First-principles data

Task: estimate the r2SCAN+rVV10 result for BeGe2P2 in #141.
Answer: net spin moment 0.00 μB per atom

Task: estimate the DFT (r2SCAN) result for MnAu6Zn in #12.
Answer: net spin moment 0.00 μB per atom